DFT results

SG4 run on SrNi2Ga2, film with its surfaces parallel to the (001) planes, about 9 Å thick (on the ordered crystal's own axes), with Rh for the outermost Ni (remark: doubtful) finished: density of states within about 0.2 eV of the Fermi energy = 0.629 states/eV per atom
AM05 run on (110)-oriented Hf2CN surface (P4/nmm), 6.8 Å film finished: density of states within about 0.2 eV of the Fermi energy = 0.212 states/eV per atom
HSE06 hybrid DFT run on TiTe (Pnma) finished: density of states within about 0.2 eV of the Fermi energy = 0.334 states/eV per atom
DFT-LDA run on (11-20)-oriented AgSn2Sb surface (R-3m), 6.3 Å film (remark: doubtful) finished: density of states within about 0.2 eV of the Fermi energy = 0.527 states/eV per atom
r2SCAN meta-GGA run on U2Pd2Sn (P4/mbm), (100) surface, 7.4 Å film finished: density of states within about 0.2 eV of the Fermi energy = 1.018 states/eV per atom, electron spin polarization in an energy window around EF = 51.84 %, largest local magnetic moment (spin contribution) = 2.842 μ_B
r2SCAN meta-GGA run on (010)-oriented Hf3Rh2PdGaAl2 surface (Amm2), 12.4 Å film finished: density of states within about 0.2 eV of the Fermi energy = 0.633 states/eV per atom
HISS run on Co3Pt2Ni4 (C2/m) (remark: doubtful: the cells may be in different spin or electronic states, so their differences needn't come from the stated change) finished: density of states within about 0.2 eV of the Fermi energy = 0.316 states/eV per atom, electron spin polarization in an energy window around EF = -32.54 %, largest local magnetic moment (spin contribution) = 2.318 μ_B
DFT (PBEsol) run on CaCo2SiP (I4mm) finished: density of states within about 0.2 eV of the Fermi energy = 0.618 states/eV per atom, G_VRH = 91.50 GPa, Young's modulus (Voigt–Reuss–Hill average) = 222.6 GPa, C11 = 249.5 GPa, C12 = 74.32 GPa, C13 = 85.61 GPa
TM run on (111)-oriented RuIr3 surface (Pm-3m), 11.0 Å film finished: density of states within about 0.2 eV of the Fermi energy = 1.281 states/eV per atom
r2SCAN meta-GGA run on Co2Pd2Ni5, film with its surfaces parallel to the (100) planes, about 10 Å thick (on the ordered crystal's own axes), with Mn for the outermost Co finished: density of states within about 0.2 eV of the Fermi energy = 0.932 states/eV per atom, electron spin polarization in an energy window around EF = -68.36 %, largest local magnetic moment (spin contribution) = 4.159 μ_B
HSE06 hybrid DFT run on NdCoSi3 (I4mm) finished: density of states within about 0.2 eV of the Fermi energy = 0.252 states/eV per atom, electron spin polarization in an energy window around EF = -1.15 %, largest local magnetic moment (spin contribution) = 3.012 μ_B
MS-PBEl run on LaY2In6 (P6/mmm), (10-10) surface, 22.1 Å film (remark: doubtful) finished: density of states within about 0.2 eV of the Fermi energy = 0.483 states/eV per atom